First-principles data

CsInBr₃ (010) surface (space group P-1, No. 2), film thickness 22.5 Å / DFT-r2SCAN / electron affinity (EA) 2.9 eV
RbKZn2P2 (space group P-3m1), (11-20) surface, 4.0 Å film / HSE12 / electron affinity (EA) 1.4 eV